Compound; System; Theory; Remark; Energy relative to the polar form [meV per 5-atom cell]
an α-In2Se3-type monolayer of In2S3; at -4% biaxial strain, in a form with sixfold metals and the middle anion moved along a lattice vector, on the polar form's lattice; DFT (r2SCAN); not checked against measurements; -97.34